[r2SCAN] TaVC [P21/m]: bulk modulus = 243 GPa
[r2SCAN] O3Rb3Y [C2/m]: magnetic moment = 0.0 μB per atom
[r2SCAN] AlInO4Zn [Imma]: formation energy per atom = -2.3 eV atom⁻¹
[HSE06+D3] BiSSbTe2 [R3m]: calculated lowest direct bandgap = 0.38 eV, calculated SOC-corrected band gap = 0.36 eV, theoretical density = 7.19 g/cm^3, decomposition energy (negative if stable) = 4 meV/atom
[r2SCAN+rVV10, against HSE06's band edges] Ba2Cu2S3 [C2/m], Zn in an interstitial position: donor level below the CBM = 1.18 eV, distance of the deepest charge transition level from the closer band edge = 0.33 eV
[r2SCAN] AlNTa3 [Cmcm], neutral N vacancy, N-rich: formation enthalpy = 2.6 eV
[HSE06] HgMgS4Zn2 [I-42m]: calculated E_g = 2.7 eV
[r2SCAN+rVV10] BaRhSn4 [Cmcm]: G = 28 GPa, Young modulus = 73 GPa